Relaxed structures from a DFT study of Ti substituting for Al at the Σ5 (210)[001] symmetric tilt grain boundary in CsCl-type NiAl

They can include metastable forms and reference structures, such as a clean host or a free molecule. Learned potentials proposed many of the starting structures, and made any amorphous part.

A periodic cell (Al87Ni88Ti), relaxed in r2SCAN with the first 24 atoms held:
176
Lattice="5.7275 6.4036 0 -5.7275 6.4036 0 0 0 28.8485" pbc="T T T"
Al -2.148 4.396 0.746
Al 0.716 4.396 0.746
Al 3.58 4.396 0.746
Al 0.716 10.8 0.746
Ni -3.58 6.177 1.605
Ni -0.716 6.177 1.605
Ni 2.148 6.177 1.605
Ni 5.012 6.177 1.605
Al 0.716 1.721 1.888
Al -2.148 8.125 1.888
Al 0.716 8.125 1.888
Al 3.58 8.125 1.888
Ni -2.148 4.043 27.233
Ni 0.716 4.044 27.233
Ni 3.58 4.043 27.233
Ni 0.716 10.447 27.233
Al -0.716 2.226 28.099
Al -3.58 8.63 28.099
Al -0.716 8.63 28.099
Al 2.148 8.63 28.099
Ni -5.012 6.721 28.502
Ni -2.148 6.721 28.502
Ni 0.716 6.721 28.502
Ni 3.58 6.721 28.502
Ni -0.715 3.614 2.637
Ni 2.149 3.614 2.635
Ni -0.717 10.018 2.635
Ni 2.147 10.017 2.636
Al -2.148 5.537 3.386
Al 0.716 5.536 3.386
Al 3.58 5.536 3.385
Al 0.716 11.94 3.386
Ni -0.717 1.111 3.921
Ni -3.581 7.515 3.921
Ni -0.715 7.515 3.92
Ni 2.148 7.515 3.921
Al -2.148 2.987 4.573
Al 0.717 2.987 4.572
Al -2.148 9.388 4.574
Al 0.714 9.391 4.572
Ni -3.581 4.88 5.258
Ni -0.715 4.88 5.258
Ni 2.151 4.885 5.261
Ni -0.72 11.288 5.261
Al -5.009 6.824 5.864
Al -2.149 6.824 5.868
Al 0.711 6.824 5.865
Al 3.579 6.827 5.866
Ni -0.715 2.325 6.479
Ni -3.583 8.729 6.478
Ni -0.715 8.729 6.479
Ni 2.146 8.728 6.479
Al -2.149 4.258 7.161
Al 0.713 4.258 7.161
Al 3.579 4.257 7.17
Al 0.716 10.662 7.16
Ni -3.585 6.186 7.802
Ni -0.714 6.186 7.803
Ni 2.144 6.2 7.796
Ni 5.012 6.201 7.795
Al 0.715 1.713 8.43
Al -2.15 8.107 8.423
Al 0.713 8.117 8.429
Al 3.578 8.117 8.426
Ni 2.148 3.643 9.086
Ni -0.725 3.654 9.077
Ni -0.72 10.048 9.086
Ni 2.152 10.057 9.077
Al 0.722 5.546 9.733
Al -2.15 5.559 9.739
Al 3.578 5.562 9.728
Al 0.706 11.95 9.733
Ni -0.726 1.069 10.362
Ni -3.59 7.467 10.375
Ni -0.711 7.467 10.374
Ni 2.152 7.473 10.362
Al -2.151 3.001 10.966
Al 0.691 2.994 10.972
Ti -2.15 9.396 11.012
Al 0.735 9.398 10.972
Ni -3.58 4.89 11.686
Ni -0.722 4.89 11.686
Ni 2.132 4.879 11.694
Ni -0.706 11.283 11.693
Al -5.018 6.831 12.299
Al -2.151 6.827 12.325
Al 0.717 6.831 12.298
Al 3.577 6.813 12.296
Ni -0.745 2.342 12.822
Ni -3.628 8.742 12.835
Ni -0.673 8.742 12.835
Ni 2.17 8.745 12.822
Al -2.151 4.182 13.68
Al 0.706 4.162 13.685
Al 3.577 4.162 13.701
Al 0.721 10.566 13.684
Ni -3.601 6.078 14.091
Ni -0.699 6.078 14.091
Ni 2.14 6.081 14.083
Ni 5.014 6.081 14.083
Al -0.72 2 15.183
Al -3.591 8.395 15.2
Al -0.713 8.395 15.201
Al 2.143 8.403 15.183
Ni -5.026 6.615 16.047
Ni -2.151 6.611 16.033
Ni 0.723 6.615 16.047
Ni 3.576 6.612 16.031
Al -3.586 4.669 16.325
Al -0.717 4.669 16.326
Al 2.143 4.662 16.322
Al -0.719 11.066 16.322
Ni -2.152 2.777 17.076
Ni 0.702 2.774 17.085
Ni -2.153 9.178 17.072
Ni 0.721 9.177 17.086
Al -0.726 0.848 17.825
Al -3.584 7.251 17.822
Al -0.719 7.251 17.822
Al 2.151 7.252 17.826
Ni -2.151 5.277 18.357
Ni 0.716 5.272 18.359
Ni 3.577 5.269 18.353
Ni 0.71 11.675 18.359
Al -0.721 3.4 19.017
Al 2.145 3.395 19.014
Al -0.72 9.799 19.014
Al 2.147 9.803 19.017
Ni 0.711 1.5 19.696
Ni -2.151 7.901 19.697
Ni 0.715 7.903 19.696
Ni 3.577 7.905 19.704
Al -3.583 5.962 20.304
Al -0.717 5.962 20.304
Al 2.147 5.961 20.305
Al 5.007 5.961 20.305
Ni -2.15 4.059 20.921
Ni 0.715 4.058 20.92
Ni 3.578 4.055 20.92
Ni 0.712 10.461 20.92
Al -0.717 2.125 21.605
Al -3.582 8.527 21.604
Al -0.718 8.527 21.604
Al 2.145 8.529 21.605
Ni -5.014 6.591 22.239
Ni -2.149 6.589 22.24
Ni 0.715 6.591 22.239
Ni 3.578 6.591 22.241
Al -3.582 4.672 22.863
Al -0.717 4.672 22.864
Al 2.147 4.671 22.863
Al -0.718 11.075 22.863
Ni -2.149 2.736 23.52
Ni 0.716 2.736 23.521
Ni -2.149 9.138 23.52
Ni 0.714 9.14 23.521
Al -0.716 0.832 24.166
Al -3.581 7.235 24.166
Al -0.717 7.235 24.166
Al 2.147 7.236 24.166
Ni -2.148 5.323 24.799
Ni 0.715 5.322 24.799
Ni 3.579 5.323 24.799
Ni 0.715 11.725 24.799
Al -0.717 3.393 25.397
Al 2.148 3.393 25.397
Al -0.717 9.796 25.398
Al 2.148 9.796 25.397
Ni 0.715 1.505 26.107
Ni -2.148 7.909 26.107
Ni 0.716 7.909 26.107
Ni 3.58 7.909 26.107
Al -3.58 5.967 26.73
Al -0.716 5.967 26.73
Al 2.148 5.967 26.73
Al 5.012 5.967 26.73

A slab (Al87Ni88Ti), relaxed in r2SCAN with the first 24 atoms held:
176
Lattice="5.7275 6.4036 0 -5.7275 6.4036 0 0 0 40.62" pbc="T T F"
Ni -2.148 4.039 18.481
Ni 0.717 4.04 18.481
Ni 3.581 4.039 18.481
Ni 0.717 10.443 18.481
Al -0.716 2.218 19.343
Al -3.579 8.622 19.343
Al -0.715 8.622 19.343
Al 2.149 8.622 19.343
Ni -5.011 6.712 19.749
Ni -2.147 6.712 19.749
Ni 0.717 6.712 19.749
Ni 3.58 6.712 19.749
Al -2.148 4.391 20.841
Al 0.717 4.391 20.841
Al 3.581 4.391 20.841
Al 0.717 10.795 20.841
Ni -3.579 6.17 21.699
Ni -0.716 6.17 21.699
Ni 2.149 6.17 21.699
Ni 5.013 6.17 21.699
Al 0.717 1.718 21.979
Al -2.147 8.121 21.979
Al 0.717 8.121 21.979
Al 3.58 8.121 21.979
Al -0.721 1.967 6.498
Al -3.585 8.37 6.497
Al -0.722 8.37 6.498
Al 2.143 8.37 6.498
Ni -5.017 6.618 7.207
Ni -2.153 6.618 7.207
Ni 0.71 6.618 7.207
Ni 3.575 6.618 7.207
Al -3.585 4.709 7.619
Al -0.721 4.709 7.619
Al 2.142 4.71 7.619
Al -0.721 11.113 7.619
Ni -2.153 2.816 8.29
Ni 0.711 2.816 8.29
Ni -2.154 9.22 8.29
Ni 0.71 9.22 8.289
Al -0.72 0.849 9.041
Al -3.584 7.252 9.041
Al -0.721 7.252 9.041
Al 2.143 7.253 9.041
Ni -2.152 5.292 9.626
Ni 0.712 5.292 9.626
Ni 3.576 5.292 9.626
Ni 0.712 11.695 9.626
Al -0.719 3.386 10.252
Al 2.144 3.386 10.252
Al -0.719 9.79 10.251
Al 2.144 9.79 10.251
Ni 0.713 1.476 10.947
Ni -2.151 7.879 10.947
Ni 0.712 7.879 10.947
Ni 3.576 7.879 10.947
Al -3.582 5.948 11.553
Al -0.719 5.948 11.553
Al 2.145 5.948 11.553
Al 5.009 5.948 11.553
Ni -2.15 4.03 12.175
Ni 0.714 4.03 12.175
Ni 3.578 4.03 12.175
Ni 0.714 10.433 12.175
Al -0.718 2.106 12.847
Al -3.582 8.509 12.847
Al -0.718 8.509 12.847
Al 2.146 8.509 12.847
Ni -5.013 6.575 13.491
Ni -2.149 6.575 13.491
Ni 0.715 6.575 13.491
Ni 3.579 6.575 13.491
Al -3.581 4.659 14.109
Al -0.717 4.659 14.109
Al 2.147 4.659 14.109
Al -0.717 11.062 14.109
Ni -2.148 2.73 14.759
Ni 0.715 2.73 14.759
Ni -2.148 9.133 14.759
Ni 0.716 9.133 14.759
Al -0.716 0.829 15.414
Al -3.58 7.232 15.414
Al -0.716 7.232 15.414
Al 2.148 7.232 15.414
Ni -2.148 5.319 16.037
Ni 0.716 5.319 16.037
Ni 3.58 5.319 16.037
Ni 0.716 11.722 16.037
Al -0.716 3.388 16.643
Al 2.148 3.388 16.642
Al -0.716 9.792 16.642
Al 2.148 9.791 16.643
Ni 0.716 1.502 17.354
Ni -2.148 7.905 17.354
Ni 0.716 7.905 17.353
Ni 3.58 7.905 17.354
Al -3.579 5.962 17.973
Al -0.716 5.962 17.973
Al 2.148 5.962 17.973
Al 5.012 5.962 17.973
Ni -0.715 3.61 22.732
Ni 2.149 3.609 22.73
Ni -0.715 10.012 22.73
Ni 2.149 10.013 22.732
Al -2.147 5.534 23.484
Al 0.717 5.535 23.483
Al 3.581 5.536 23.483
Al 0.716 11.939 23.484
Ni -0.716 1.116 24.014
Ni -3.579 7.519 24.011
Ni -0.716 7.519 24.011
Ni 2.147 7.519 24.014
Al -2.148 2.989 24.677
Al 0.716 2.988 24.674
Al -2.148 9.393 24.672
Al 0.716 9.392 24.674
Ni -3.581 4.887 25.362
Ni -0.715 4.887 25.363
Ni 2.149 4.886 25.362
Ni -0.718 11.289 25.362
Al -5.012 6.83 25.957
Al -2.149 6.828 25.956
Al 0.715 6.83 25.957
Al 3.579 6.83 25.958
Ni -0.714 2.33 26.593
Ni -3.576 8.737 26.588
Ni -0.722 8.737 26.588
Ni 2.144 8.733 26.593
Al -2.149 4.254 27.27
Al 0.714 4.256 27.266
Al 3.578 4.259 27.268
Al 0.715 10.659 27.266
Ni -3.581 6.191 27.882
Ni -0.719 6.191 27.882
Ni 2.144 6.193 27.892
Ni 5.012 6.193 27.891
Al 0.72 1.704 28.522
Al -2.15 8.108 28.531
Al 0.708 8.108 28.522
Al 3.578 8.106 28.523
Ni -0.712 3.602 29.183
Ni 2.146 3.628 29.184
Ni -0.719 10.031 29.183
Ni 2.14 10.006 29.183
Al -2.15 5.54 29.807
Al 0.704 5.548 29.808
Al 3.577 5.55 29.812
Al 0.722 11.951 29.808
Ni -0.714 1.061 30.443
Ni 2.14 7.465 30.443
Ni -3.574 7.46 30.451
Ni -0.728 7.46 30.451
Al -2.151 2.986 31.119
Al 0.725 2.981 31.117
Al -2.151 9.401 31.123
Al 0.7 9.384 31.117
Ni -3.582 4.897 31.705
Ni -0.721 4.897 31.707
Ni 2.135 4.93 31.703
Ni -0.711 11.334 31.703
Al -5.01 6.88 32.399
Al 0.707 6.881 32.4
Al 3.576 6.879 32.383
Ti -2.151 6.84 32.486
Ni -0.723 2.402 32.994
Ni 2.146 2.409 33.004
Ni -0.723 8.815 33.003
Ni 2.148 8.805 32.993
Al 0.712 4.292 33.719
Al 3.576 4.284 33.724
Al 0.714 10.696 33.718
Al -2.152 4.268 33.764
Ni 2.146 6.197 34.132
Ni 5.005 6.198 34.132
Ni -3.587 6.209 34.21
Ni -0.717 6.208 34.21

A slab (Al87Ni88Ti), relaxed in r2SCAN with the first 24 atoms held:
176
Lattice="5.7275 6.4036 0 -5.7275 6.4036 0 0 0 40.62" pbc="T T F"
Ni -2.148 4.039 18.481
Ni 0.717 4.04 18.481
Ni 3.581 4.039 18.481
Ni 0.717 10.443 18.481
Al -0.716 2.218 19.343
Al -3.579 8.622 19.343
Al -0.715 8.622 19.343
Al 2.149 8.622 19.343
Ni -5.011 6.712 19.749
Ni -2.147 6.712 19.749
Ni 0.717 6.712 19.749
Ni 3.58 6.712 19.749
Al -2.148 4.391 20.841
Al 0.717 4.391 20.841
Al 3.581 4.391 20.841
Al 0.717 10.795 20.841
Ni -3.579 6.17 21.699
Ni -0.716 6.17 21.699
Ni 2.149 6.17 21.699
Ni 5.013 6.17 21.699
Al 0.717 1.718 21.979
Al -2.147 8.121 21.979
Al 0.717 8.121 21.979
Al 3.58 8.121 21.979
Al -0.719 1.984 6.495
Al -3.6 8.398 6.461
Al -0.723 8.411 6.454
Al 2.162 8.398 6.463
Ni -5.022 6.622 7.179
Ni -2.173 6.632 7.161
Ni 0.731 6.634 7.159
Ni 3.584 6.623 7.179
Al -3.586 4.717 7.598
Al -0.719 4.708 7.608
Al 2.146 4.719 7.597
Al -0.721 11.118 7.613
Ni -2.146 2.828 8.286
Ni 0.709 2.828 8.287
Ni -2.167 9.213 8.28
Ni 0.723 9.213 8.276
Al -0.719 0.852 9.027
Ti -0.72 7.229 8.984
Al -3.61 7.258 9.023
Al 2.171 7.259 9.022
Ni -2.168 5.299 9.613
Ni 0.73 5.301 9.615
Ni 3.581 5.296 9.62
Ni 0.707 11.697 9.619
Al -0.719 3.399 10.248
Al -0.719 9.798 10.248
Al 2.151 3.384 10.252
Al 2.138 9.787 10.251
Ni 0.702 1.484 10.95
Ni -2.157 7.877 10.928
Ni 0.718 7.875 10.927
Ni 3.588 7.887 10.949
Al -3.584 5.949 11.548
Al 2.147 5.95 11.549
Al 5.01 5.948 11.547
Al -0.719 5.94 11.559
Ni -2.155 4.022 12.18
Ni 0.718 4.023 12.181
Ni 3.578 4.033 12.183
Ni 0.714 10.437 12.182
Al -3.583 8.509 12.849
Al -0.717 8.503 12.834
Al 2.147 8.508 12.848
Al -0.718 2.107 12.852
Ni -5.012 6.576 13.49
Ni -2.154 6.576 13.494
Ni 0.719 6.575 13.495
Ni 3.579 6.575 13.49
Al -3.579 4.658 14.111
Al -0.717 4.66 14.109
Al 2.145 4.658 14.112
Al -0.717 11.063 14.109
Ni -2.15 2.726 14.761
Ni 0.717 2.726 14.762
Ni -2.144 9.132 14.756
Ni 0.712 9.132 14.755
Al -0.717 0.827 15.415
Al -3.579 7.231 15.416
Al -0.716 7.228 15.413
Al 2.147 7.231 15.415
Ni -2.15 5.316 16.039
Ni 0.717 5.317 16.039
Ni 3.581 5.317 16.038
Ni 0.714 11.721 16.038
Al -0.716 3.388 16.643
Al 2.149 3.387 16.643
Al -0.715 9.791 16.643
Al 2.147 9.79 16.643
Ni 0.717 1.502 17.352
Ni -2.146 7.905 17.354
Ni 0.714 7.905 17.354
Ni 3.578 7.905 17.352
Al -3.579 5.962 17.973
Al -0.715 5.961 17.973
Al 2.148 5.962 17.973
Al 5.012 5.963 17.974
Ni -0.715 3.609 22.731
Ni 2.15 3.608 22.73
Ni -0.714 10.012 22.73
Ni 2.149 10.012 22.729
Al -2.147 5.534 23.484
Al 0.717 5.534 23.484
Al 3.581 5.534 23.484
Al 0.717 11.937 23.484
Ni -0.715 1.114 24.012
Ni -3.579 7.517 24.012
Ni -0.715 7.517 24.012
Ni 2.149 7.517 24.013
Al -2.147 2.988 24.673
Al 0.717 2.989 24.673
Al -2.147 9.392 24.674
Al 0.717 9.392 24.674
Ni -3.58 4.886 25.365
Ni -0.716 4.886 25.365
Ni 2.148 4.886 25.365
Ni -0.715 11.289 25.365
Al -5.012 6.829 25.958
Al -2.148 6.829 25.958
Al 0.716 6.829 25.958
Al 3.58 6.829 25.958
Ni -0.716 2.332 26.588
Ni -3.58 8.735 26.588
Ni -0.716 8.735 26.588
Ni 2.148 8.735 26.587
Al -2.148 4.254 27.271
Al 0.716 4.254 27.271
Al 3.579 4.254 27.271
Al 0.716 10.657 27.271
Ni -3.58 6.191 27.89
Ni -0.717 6.191 27.889
Ni 2.147 6.191 27.889
Ni 5.011 6.191 27.89
Al 0.715 1.706 28.523
Al -2.149 8.11 28.523
Al 0.715 8.11 28.523
Al 3.579 8.11 28.523
Ni -0.717 3.616 29.194
Ni 2.147 3.616 29.194
Ni -0.717 10.019 29.194
Ni 2.147 10.019 29.194
Al -2.149 5.544 29.808
Al 0.715 5.544 29.807
Al 3.578 5.544 29.807
Al 0.714 11.947 29.808
Ni -0.717 1.058 30.437
Ni -3.581 7.461 30.438
Ni -0.717 7.462 30.437
Ni 2.147 7.462 30.437
Al -2.15 2.984 31.125
Al 0.714 2.984 31.125
Al -2.15 9.387 31.125
Al 0.714 9.388 31.125
Ni -3.582 4.911 31.706
Ni -0.718 4.91 31.706
Ni 2.146 4.91 31.706
Ni -0.718 11.314 31.706
Al -5.014 6.872 32.381
Al -2.149 6.872 32.38
Al 0.714 6.872 32.381
Al 3.578 6.872 32.38
Ni -0.718 2.385 33
Ni -3.581 8.788 33
Ni -0.717 8.788 33
Ni 2.146 8.789 33
Al -2.15 4.273 33.72
Al 0.715 4.273 33.72
Al 3.578 4.272 33.72
Al 0.714 10.677 33.72
Ni -3.581 6.186 34.124
Ni -0.718 6.185 34.124
Ni 2.147 6.185 34.124
Ni 5.008 6.186 34.124

A slab (Al87Ni88Ti), relaxed in r2SCAN with the first 24 atoms held:
176
Lattice="5.7275 6.4036 0 -5.7275 6.4036 0 0 0 40.62" pbc="T T F"
Ni -2.148 4.039 18.481
Ni 0.717 4.04 18.481
Ni 3.581 4.039 18.481
Ni 0.717 10.443 18.481
Al -0.716 2.218 19.343
Al -3.579 8.622 19.343
Al -0.715 8.622 19.343
Al 2.149 8.622 19.343
Ni -5.011 6.712 19.749
Ni -2.147 6.712 19.749
Ni 0.717 6.712 19.749
Ni 3.58 6.712 19.749
Al -2.148 4.391 20.841
Al 0.717 4.391 20.841
Al 3.581 4.391 20.841
Al 0.717 10.795 20.841
Ni -3.579 6.17 21.699
Ni -0.716 6.17 21.699
Ni 2.149 6.17 21.699
Ni 5.013 6.17 21.699
Al 0.717 1.718 21.979
Al -2.147 8.121 21.979
Al 0.717 8.121 21.979
Al 3.58 8.121 21.979
Al -0.721 1.966 6.499
Al -3.585 8.37 6.499
Al -0.721 8.37 6.499
Al 2.142 8.37 6.499
Ni -5.017 6.618 7.209
Ni -2.153 6.618 7.209
Ni 0.711 6.618 7.209
Ni 3.574 6.618 7.209
Al -3.585 4.709 7.62
Al -0.721 4.709 7.62
Al 2.142 4.709 7.62
Al -0.721 11.113 7.62
Ni -2.153 2.816 8.29
Ni 0.71 2.816 8.291
Ni -2.154 9.22 8.291
Ni 0.71 9.22 8.291
Al -0.72 0.849 9.042
Al -3.584 7.253 9.042
Al -0.721 7.253 9.042
Al 2.143 7.253 9.042
Ni -2.152 5.292 9.627
Ni 0.712 5.292 9.627
Ni 3.576 5.292 9.627
Ni 0.712 11.695 9.627
Al -0.72 3.386 10.252
Al 2.144 3.387 10.252
Al -0.719 9.79 10.252
Al 2.144 9.79 10.252
Ni 0.712 1.476 10.948
Ni -2.151 7.879 10.948
Ni 0.712 7.879 10.948
Ni 3.576 7.879 10.948
Al -3.582 5.948 11.554
Al -0.719 5.948 11.554
Al 2.145 5.948 11.554
Al 5.009 5.948 11.554
Ni -2.15 4.03 12.176
Ni 0.714 4.03 12.176
Ni 3.578 4.03 12.176
Ni 0.714 10.433 12.176
Al -0.718 2.106 12.847
Al -3.582 8.509 12.847
Al -0.718 8.509 12.847
Al 2.146 8.509 12.847
Ni -5.013 6.575 13.492
Ni -2.149 6.575 13.492
Ni 0.715 6.575 13.492
Ni 3.579 6.575 13.492
Al -3.581 4.659 14.109
Al -0.717 4.659 14.109
Al 2.147 4.659 14.109
Al -0.717 11.062 14.109
Ni -2.148 2.729 14.76
Ni 0.715 2.73 14.76
Ni -2.148 9.133 14.76
Ni 0.715 9.133 14.76
Al -0.716 0.828 15.414
Al -3.58 7.232 15.414
Al -0.716 7.232 15.414
Al 2.147 7.232 15.414
Ni -2.148 5.319 16.038
Ni 0.716 5.319 16.038
Ni 3.58 5.319 16.038
Ni 0.716 11.722 16.038
Al -0.716 3.388 16.643
Al 2.148 3.388 16.643
Al -0.716 9.792 16.643
Al 2.148 9.791 16.643
Ni 0.716 1.502 17.355
Ni -2.148 7.905 17.353
Ni 0.716 7.905 17.354
Ni 3.58 7.905 17.354
Al -3.579 5.962 17.973
Al -0.716 5.962 17.974
Al 2.148 5.962 17.973
Al 5.012 5.962 17.974
Ni -0.715 3.609 22.73
Ni 2.149 3.609 22.73
Ni -0.714 10.012 22.73
Ni 2.149 10.013 22.73
Al -2.147 5.535 23.485
Al 0.717 5.535 23.483
Al 3.581 5.535 23.483
Al 0.717 11.938 23.483
Ni -0.716 1.115 24.012
Ni -3.581 7.518 24.014
Ni -0.715 7.518 24.014
Ni 2.149 7.518 24.012
Al -2.147 2.991 24.672
Al 0.714 2.991 24.672
Al -2.148 9.392 24.672
Al 0.718 9.394 24.672
Ni -3.581 4.89 25.366
Ni -0.716 4.89 25.366
Ni 2.15 4.887 25.361
Ni -0.718 11.29 25.362
Al -5.017 6.829 25.959
Al -2.149 6.831 25.959
Al 0.72 6.829 25.959
Al 3.579 6.831 25.957
Ni -0.719 2.336 26.586
Ni -3.584 8.735 26.582
Ni -0.713 8.734 26.582
Ni 2.15 8.739 26.586
Al -2.149 4.259 27.269
Al 0.718 4.258 27.267
Al 3.578 4.253 27.267
Al 0.712 10.661 27.267
Ni -3.587 6.193 27.889
Ni -0.711 6.194 27.889
Ni 2.156 6.193 27.896
Ni 5 6.193 27.895
Al 0.708 1.71 28.519
Al -2.15 8.11 28.516
Al 0.72 8.113 28.519
Al 3.578 8.118 28.524
Ni -0.716 3.628 29.19
Ni 2.148 3.613 29.184
Ni -0.721 10.017 29.184
Ni 2.144 10.031 29.189
Al 0.724 5.544 29.805
Al 3.577 5.538 29.824
Al -2.15 5.551 29.806
Al 0.703 11.947 29.806
Ni -0.729 1.065 30.442
Ni -3.591 7.463 30.419
Ni -0.71 7.463 30.42
Ni 2.155 7.468 30.442
Al -2.151 2.993 31.12
Al 0.712 2.995 31.115
Al -2.151 9.379 31.127
Al 0.714 9.399 31.115
Ni -3.586 4.917 31.7
Ni -0.715 4.916 31.7
Ni 2.17 4.891 31.754
Ni -0.746 11.294 31.755
Al -5.014 6.862 32.349
Al 0.711 6.862 32.349
Al -2.151 6.89 32.372
Al 3.577 6.876 32.403
Ni -0.713 2.386 32.987
Ni 2.119 2.39 33.002
Ni -0.694 8.794 33.001
Ni 2.14 8.789 32.987
Al -2.151 4.299 33.699
Al 0.683 4.271 33.756
Ti 3.575 4.313 33.779
Al 0.742 10.674 33.754
Ni -3.589 6.223 34.113
Ni -0.715 6.222 34.114
Ni 2.097 6.207 34.145
Ni 5.057 6.207 34.145

A slab (Al87Ni88Ti), relaxed in r2SCAN with the first 24 atoms held:
176
Lattice="5.7275 6.4036 0 -5.7275 6.4036 0 0 0 40.62" pbc="T T F"
Ni -2.148 4.039 18.481
Ni 0.717 4.04 18.481
Ni 3.581 4.039 18.481
Ni 0.717 10.443 18.481
Al -0.716 2.218 19.343
Al -3.579 8.622 19.343
Al -0.715 8.622 19.343
Al 2.149 8.622 19.343
Ni -5.011 6.712 19.749
Ni -2.147 6.712 19.749
Ni 0.717 6.712 19.749
Ni 3.58 6.712 19.749
Al -2.148 4.391 20.841
Al 0.717 4.391 20.841
Al 3.581 4.391 20.841
Al 0.717 10.795 20.841
Ni -3.579 6.17 21.699
Ni -0.716 6.17 21.699
Ni 2.149 6.17 21.699
Ni 5.013 6.17 21.699
Al 0.717 1.718 21.979
Al -2.147 8.121 21.979
Al 0.717 8.121 21.979
Al 3.58 8.121 21.979
Al -0.721 8.349 6.447
Al -0.72 1.977 6.516
Al -3.535 8.421 6.497
Al 2.094 8.422 6.496
Ni -4.97 6.648 7.187
Ni -2.148 6.622 7.227
Ni 0.708 6.622 7.227
Ni 3.528 6.649 7.188
Ti -0.72 11.112 7.476
Al -3.574 4.709 7.615
Al -0.72 4.706 7.638
Al 2.133 4.708 7.615
Ni -2.171 2.819 8.303
Ni 0.729 2.819 8.304
Ni -2.135 9.213 8.315
Ni 0.695 9.213 8.316
Al -0.72 0.853 9.019
Al -0.72 7.247 9.049
Al -3.589 7.246 9.057
Al 2.149 7.247 9.058
Ni -2.166 5.285 9.631
Ni 0.727 5.284 9.632
Ni 3.622 5.277 9.56
Ni 0.666 11.68 9.559
Al -0.719 3.394 10.248
Al 2.16 3.39 10.262
Al -0.72 9.78 10.265
Al 2.13 9.794 10.262
Ni 0.7 1.49 10.948
Ni 3.589 7.893 10.948
Ni -2.159 7.863 10.96
Ni 0.721 7.863 10.96
Al -3.603 5.943 11.547
Al 2.166 5.943 11.547
Al 5.009 5.944 11.539
Al -0.719 5.944 11.554
Ni -2.156 4.036 12.172
Ni 0.72 4.037 12.172
Ni 3.584 4.027 12.192
Ni 0.707 10.431 12.192
Al -0.717 2.112 12.85
Al -3.585 8.509 12.85
Al 2.149 8.509 12.85
Al -0.718 8.502 12.851
Ni -5.02 6.574 13.49
Ni -2.158 6.57 13.483
Ni 0.723 6.57 13.484
Ni 3.586 6.574 13.49
Al -3.582 4.658 14.112
Al -0.717 4.66 14.108
Al 2.149 4.658 14.112
Al -0.717 11.059 14.117
Ni -2.146 2.729 14.759
Ni 0.713 2.729 14.76
Ni -2.15 9.129 14.766
Ni 0.717 9.129 14.765
Al -0.716 0.829 15.416
Al -3.583 7.23 15.413
Al -0.716 7.227 15.408
Al 2.151 7.23 15.413
Ni -2.149 5.319 16.035
Ni 0.717 5.319 16.035
Ni 3.581 5.32 16.042
Ni 0.715 11.723 16.042
Al -0.716 3.389 16.643
Al 2.146 3.388 16.643
Al -0.715 9.791 16.645
Al 2.15 9.792 16.643
Ni -2.148 7.906 17.349
Ni 0.717 7.906 17.349
Ni 0.715 1.5 17.356
Ni 3.58 7.904 17.355
Al -3.578 5.962 17.974
Al -0.715 5.962 17.972
Al 2.147 5.962 17.974
Al 5.012 5.962 17.976
Ni -0.715 3.609 22.73
Ni 2.15 3.61 22.73
Ni -0.715 10.013 22.73
Ni 2.149 10.013 22.731
Al -2.147 5.535 23.484
Al 0.717 5.535 23.484
Al 3.581 5.535 23.484
Al 0.717 11.939 23.484
Ni -0.716 1.115 24.012
Ni -3.58 7.519 24.012
Ni -0.716 7.518 24.011
Ni 2.148 7.519 24.012
Al -2.147 2.99 24.673
Al 0.716 2.99 24.673
Al -2.147 9.394 24.673
Al 0.716 9.394 24.673
Ni -3.58 4.889 25.365
Ni -0.716 4.889 25.365
Ni 2.148 4.888 25.365
Ni -0.716 11.292 25.365
Al -5.012 6.832 25.957
Al -2.148 6.832 25.957
Al 0.715 6.832 25.957
Al 3.579 6.832 25.957
Ni -0.716 2.334 26.587
Ni -3.58 8.738 26.587
Ni -0.716 8.738 26.587
Ni 2.147 8.738 26.587
Al -2.149 4.257 27.27
Al 0.715 4.257 27.27
Al 3.579 4.257 27.27
Al 0.715 10.661 27.27
Ni -3.581 6.195 27.888
Ni -0.717 6.195 27.889
Ni 2.146 6.195 27.888
Ni 5.01 6.195 27.889
Al 0.715 1.71 28.522
Al -2.149 8.114 28.522
Al 0.715 8.114 28.522
Al 3.578 8.114 28.522
Ni -0.718 3.62 29.192
Ni 2.146 3.62 29.192
Ni -0.718 10.024 29.192
Ni 2.146 10.024 29.192
Al -2.15 5.548 29.806
Al 0.714 5.548 29.806
Al 3.578 5.548 29.806
Al 0.714 11.952 29.806
Ni -0.718 1.062 30.435
Ni -3.582 7.466 30.435
Ni -0.718 7.466 30.435
Ni 2.146 7.466 30.435
Al -2.15 2.989 31.122
Al 0.713 2.989 31.122
Al -2.15 9.393 31.122
Al 0.714 9.393 31.122
Ni -3.582 4.916 31.705
Ni -0.719 4.916 31.705
Ni 2.145 4.916 31.705
Ni -0.719 11.319 31.705
Al -5.014 6.877 32.378
Al -2.15 6.877 32.378
Al 0.713 6.877 32.378
Al 3.577 6.877 32.378
Ni -0.718 2.39 32.995
Ni -3.582 8.793 32.996
Ni -0.718 8.793 32.995
Ni 2.145 8.793 32.996
Al -2.15 4.276 33.717
Al 0.713 4.276 33.717
Al 3.577 4.276 33.717
Al 0.713 10.68 33.717
Ni -3.582 6.189 34.12
Ni -0.719 6.189 34.12
Ni 2.145 6.189 34.12
Ni 5.009 6.189 34.12
